DFT results

formula & space group & system & functional & cleavage energy [J/m2] \\
\hline
SnInScF₆ & P3, no. 143 & 2D form, layer count 2 & vdW-DF-C09 & 0.89 \\
GaSF & R3m, no. 160 & 2D form, layer count 3 & PET-MAD-S 1.6+D3(BJ) (machine-learned potential) & 0.82 \\